the fcc Rh(111) / about 15 Å of melt-quenched TiN / fcc Rh(111) junction, the lowest in energy of 3 small samples, listed from the bottom up, close-packed rows parallel, the two leads aligned by r2SCAN (remark: a learned potential made the glass; the film is partly ordered) => mean Bader charge of the interlayer's N atoms -1.63 e, mean Bader charge of the interlayer's Ti atoms 1.79 e